Computed values

C in the asymmetric 52.2° Σ75 (3 -4 0)/(2 -11 10) boundary of a bcc W bicrystal (putative ground state, 2.66 solutes/nm²) was studied in r2SCAN (remark: not checked against measurements), where its E_seg relative to the most stable site in bulk W, averaged per solute atom (negative if bound) equals -2.68 eV.